cubic indium oxide, vacancy on the O sublattice, neutral charge state by PBEsol (partly with r²SCAN force constants) + T-matrix and Boltzmann transport (remark: the same calculation in r2SCAN missed its lab check; a lower structure may have been missed; this charge state may not be the stable one) => defect concentration for a 10% reduction in lattice thermal conductivity at 300 K 1.7e+19 cm⁻³, defect concentration for a 50% reduction in lattice thermal conductivity at 300 K 3.8e+20 cm⁻³
cubic aluminum arsenide, N(As), neutral charge state by r²SCAN + T-matrix and Boltzmann transport (remark: this method missed its lab check) => defect concentration for a 10% reduction in lattice thermal conductivity at 300 K 5.6e+18 cm⁻³, defect concentration for a 50% reduction in lattice thermal conductivity at 300 K 8.6e+19 cm⁻³
m-zirconia, vacancy on the O sublattice, fourfold-coordinated O site, +2 charge state, free-carrier scattering neglected, directionally averaged by HSE06 (partly with r²SCAN force constants) + T-matrix and Boltzmann transport (remark: the same calculation in r2SCAN missed its lab check on dopants that give free carriers; the defect's scattering is probably a little low; the host's anharmonic force constants fit less well than usual; a lower structure may have been missed; this charge state may not be the stable one) => defect concentration for a 10% reduction in lattice thermal conductivity at 300 K 5.8e+19 cm⁻³
C in Fd3̄m, substitutional Er atom, q = -1, no scattering by free electrons or holes by PBEsol (partly with r²SCAN force constants) + T-matrix and Boltzmann transport (remark: the same calculation in r2SCAN missed its lab check on dopants that give free carriers; from a small supercell, whose images affect the defect strongly) => defect concentration for a 10% reduction in lattice thermal conductivity at 300 K 1e+18 cm⁻³, defect concentration for a 50% reduction in lattice thermal conductivity at 300 K 1.5e+19 cm⁻³
monoclinic hafnium oxide, C(Hf), uncharged, C shifted off its lattice site, akin to an interstitial next to a vacancy, mean over directions by PBEsol (partly with r²SCAN force constants) + T-matrix and Boltzmann transport (remark: the same calculation in r2SCAN missed its lab check; the host's anharmonic force constants fit less well than usual) => defect concentration for a 10% reduction in lattice thermal conductivity at 300 K 2.4e+19 cm⁻³, defect concentration for a 50% reduction in lattice thermal conductivity at 300 K 3.4e+20 cm⁻³
β-gallium oxide, W(Ga), defect of charge +3 on the octahedral gallium site, ignoring scattering by free electrons and holes, mean over crystal directions by PBEsol (partly with r²SCAN force constants) + T-matrix and Boltzmann transport (remark: the same calculation in r2SCAN missed its lab check on dopants that give free carriers; the defect's scattering is probably a little low; the change in the bonds probably reaches beyond the atoms calculated) => defect concentration for a 10% reduction in lattice thermal conductivity at 300 K 1e+19 cm⁻³, defect concentration for a 50% reduction in lattice thermal conductivity at 300 K 1.7e+20 cm⁻³
B1 magnesium oxide, Au(Mg), defects of charge -1, ignoring scattering from mobile carriers by r²SCAN + T-matrix and Boltzmann transport (remark: this method missed its lab check on dopants that give free carriers; the defect's scattering is probably a little low; may not be converged in the phonon mesh) => defect concentration for a 10% reduction in lattice thermal conductivity at 300 K 1.9e+19 cm⁻³, defect concentration for a 50% reduction in lattice thermal conductivity at 300 K 2.4e+20 cm⁻³
zincblende gallium phosphide in No. 216, Si(P), defects of charge -1, ignoring scattering from mobile carriers by PBEsol (partly with r²SCAN force constants) + T-matrix and Boltzmann transport (remark: the same calculation in r2SCAN missed its lab check on dopants that give free carriers; the defect's scattering is probably a little low) => defect concentration for a 10% reduction in lattice thermal conductivity at 300 K 4.8e+19 cm⁻³, defect concentration for a 50% reduction in lattice thermal conductivity at 300 K 8.2e+20 cm⁻³
wurtzite beryllium oxide in No. 186, F(i), -1 charge state, excluding phonon scattering by free carriers, isotropic average by r²SCAN + T-matrix and Boltzmann transport (remark: this method missed its lab check on dopants that give free carriers; the defect's scattering is probably a little low) => defect concentration for a 10% reduction in lattice thermal conductivity at 300 K 5e+18 cm⁻³, defect concentration for a 50% reduction in lattice thermal conductivity at 300 K 5.9e+19 cm⁻³
zincblende Ge0.5Si0.5, F(i), modeled as ordered, charge state q = -1, no phonon scattering by electrons or holes by PBEsol (partly with r²SCAN force constants) + T-matrix and Boltzmann transport (remark: the same calculation in r2SCAN missed its lab check on dopants that give free carriers; the real, disordered material conducts heat much less well) => defect concentration for a 10% reduction in lattice thermal conductivity at 300 K 1.8e+19 cm⁻³, defect concentration for a 50% reduction in lattice thermal conductivity at 300 K 2.8e+20 cm⁻³
zincblende indium arsenide in No. 216, B(As), defects of charge -2, ignoring scattering from mobile carriers by r²SCAN + T-matrix and Boltzmann transport (remark: this method missed its lab check on dopants that give free carriers; the defect's scattering is probably a little low; the host's gap nearly or wholly closes in this functional) => defect concentration for a 10% reduction in lattice thermal conductivity at 300 K 2.6e+19 cm⁻³, defect concentration for a 50% reduction in lattice thermal conductivity at 300 K 4.5e+20 cm⁻³
wurtzite aluminum nitride, H(N), H shifted off its lattice site (interstitial-like, adjacent vacancy), net defect charge -2, no phonon scattering by carriers, direction-averaged by r²SCAN + T-matrix and Boltzmann transport (remark: this method missed its lab check on dopants that give free carriers; the defect's scattering is probably a little low; its structure depends on the supercell's size) => defect concentration for a 10% reduction in lattice thermal conductivity at 300 K 5.1e+18 cm⁻³, defect concentration for a 50% reduction in lattice thermal conductivity at 300 K 6.9e+19 cm⁻³
zincblende gallium arsenide in No. 216, Pd(Ga), defects of charge -1, ignoring scattering from mobile carriers by r²SCAN + T-matrix and Boltzmann transport (remark: this method missed its lab check on dopants that give free carriers; the defect's scattering is probably a little low; rough, as its electronic state depends on the k-points; rough, as an atom is too loosely held to be harmonic; sensitive to a small gap between the defect's levels) => defect concentration for a 10% reduction in lattice thermal conductivity at 300 K 4.3e+18 cm⁻³, defect concentration for a 50% reduction in lattice thermal conductivity at 300 K 7.3e+19 cm⁻³
diamond cubic silicon in No. 227, Er(Si), Er relaxes away from the ideal site, net defect charge -1, phonon scattering by carriers not included by HSE06 (partly with r²SCAN force constants) + T-matrix and Boltzmann transport (remark: the same calculation in r2SCAN missed its lab check on dopants that give free carriers; from a small supercell, whose images affect the defect strongly; rough, as an atom is too loosely held to be harmonic) => defect concentration for a 10% reduction in lattice thermal conductivity at 300 K 4.4e+17 cm⁻³, defect concentration for a 50% reduction in lattice thermal conductivity at 300 K 1.6e+19 cm⁻³
hexagonal indium nitride, Mg(In), -1 charge state, excluding phonon scattering by free carriers, isotropic average by HSE06 (partly with r²SCAN force constants) + T-matrix and Boltzmann transport (remark: the same calculation in r2SCAN missed its lab check on dopants that give free carriers; the defect's scattering is probably a little low) => defect concentration for a 10% reduction in lattice thermal conductivity at 300 K 7e+18 cm⁻³, defect concentration for a 50% reduction in lattice thermal conductivity at 300 K 1.5e+20 cm⁻³
diamond-cubic germanium, Sb(Ge), defects of charge +1, ignoring scattering from mobile carriers by PBEsol (partly with r²SCAN force constants) + T-matrix and Boltzmann transport (remark: the same calculation in r2SCAN missed its lab check on dopants that give free carriers; the host's gap nearly or wholly closes in this functional) => defect concentration for a 10% reduction in lattice thermal conductivity at 300 K 4.9e+19 cm⁻³
α-alumina, Ni(Al), isotropic average, -1 charge state, 2 unpaired spins, electron-phonon scattering not included by HSE06 (partly with r²SCAN force constants) + T-matrix and Boltzmann transport (remark: the same calculation in r2SCAN missed its lab check on dopants that give free carriers; the defect's scattering is probably a little low; leaves out scattering by the defect's spin or reorientation) => defect concentration for a 10% reduction in lattice thermal conductivity at 300 K 6.8e+19 cm⁻³
3C-silicon carbide in No. 216, Zn(C), +4 charge state, Zn relaxes to an interstitial-like position next to the vacated site, phonon scattering by free carriers not included by HSE06 (partly with r²SCAN force constants) + T-matrix and Boltzmann transport (remark: the same calculation in r2SCAN missed its lab check on dopants that give free carriers; the defect's scattering is probably a little low; may not be converged in the phonon mesh; from a small supercell, whose images affect the defect strongly) => defect concentration for a 10% reduction in lattice thermal conductivity at 300 K 1.6e+18 cm⁻³, defect concentration for a 50% reduction in lattice thermal conductivity at 300 K 3e+19 cm⁻³
BN in F-43m, As on B's site, charge +2, no free-carrier scattering by r²SCAN + T-matrix and Boltzmann transport (remark: this method missed its lab check on dopants that give free carriers; the defect's scattering is probably a little low) => defect concentration for a 10% reduction in lattice thermal conductivity at 300 K 3e+18 cm⁻³, defect concentration for a 50% reduction in lattice thermal conductivity at 300 K 6.2e+19 cm⁻³
ZB indium phosphide, Ca(In), defects of charge -1, ignoring scattering from mobile carriers by r²SCAN + T-matrix and Boltzmann transport (remark: this method missed its lab check on dopants that give free carriers; the defect's scattering is probably a little low) => defect concentration for a 10% reduction in lattice thermal conductivity at 300 K 1.7e+18 cm⁻³, defect concentration for a 50% reduction in lattice thermal conductivity at 300 K 3.1e+19 cm⁻³
wurtzite GaN in P63mc, Mo on Ga's site, charge +3, no free-carrier scattering, averaged over directions by r²SCAN + T-matrix and Boltzmann transport (remark: this method missed its lab check on dopants that give free carriers; the defect's scattering is probably a little low) => defect concentration for a 10% reduction in lattice thermal conductivity at 300 K 5.6e+18 cm⁻³, defect concentration for a 50% reduction in lattice thermal conductivity at 300 K 1.1e+20 cm⁻³
zincite (zinc oxide), Ni(Zn), isotropic average, +1 charge state, 3 unpaired spins, electron-phonon scattering not included by r²SCAN + T-matrix and Boltzmann transport (remark: this method missed its lab check on dopants that give free carriers; the defect's scattering is probably a little low; leaves out scattering by the defect's spin or reorientation) => defect concentration for a 10% reduction in lattice thermal conductivity at 300 K 1.3e+20 cm⁻³
cubic aluminum antimonide, P(Al), neutral charge state by r²SCAN + T-matrix and Boltzmann transport (remark: this method missed its lab check) => defect concentration for a 10% reduction in lattice thermal conductivity at 300 K 2.3e+18 cm⁻³, defect concentration for a 50% reduction in lattice thermal conductivity at 300 K 3.4e+19 cm⁻³
cubic boron arsenide in No. 216, P(B), neutral charge state by PBEsol (partly with r²SCAN force constants) + T-matrix and Boltzmann transport (remark: the same calculation in r2SCAN missed its lab check; rough, as its electronic state depends on the k-points; the force constants are rough) => defect concentration for a 10% reduction in lattice thermal conductivity at 300 K 5e+17 cm⁻³, defect concentration for a 50% reduction in lattice thermal conductivity at 300 K 5.1e+18 cm⁻³
ZnInGaO4 in R3m, interstitial Li, ordered model, charge +1, no free-carrier scattering, averaged over directions by r²SCAN + T-matrix and Boltzmann transport (remark: this method missed its lab check on dopants that give free carriers; the defect's scattering is probably a little low; the real, disordered material conducts heat much less well) => defect concentration for a 10% reduction in lattice thermal conductivity at 300 K 7.1e+19 cm⁻³
β-silicon nitride in No. 176, H(N), neutral defect at the 2c nitrogen position on the 3-fold axis, hydrogen off-site after relaxation, direction-averaged by r²SCAN + T-matrix and Boltzmann transport (remark: this method missed its lab check; this method makes the pure crystal's conductivity far too high; a defect's relative effect may be much too large; rough, as an atom is too loosely held to be harmonic) => defect concentration for a 10% reduction in lattice thermal conductivity at 300 K 3.9e+18 cm⁻³, defect concentration for a 50% reduction in lattice thermal conductivity at 300 K 5e+19 cm⁻³
zincblende boron phosphide, O(P), defects of charge +1, ignoring scattering from mobile carriers by PBEsol (partly with r²SCAN force constants) + T-matrix and Boltzmann transport (remark: the same calculation in r2SCAN missed its lab check on dopants that give free carriers) => defect concentration for a 10% reduction in lattice thermal conductivity at 300 K 4.5e+18 cm⁻³, defect concentration for a 50% reduction in lattice thermal conductivity at 300 K 6.2e+19 cm⁻³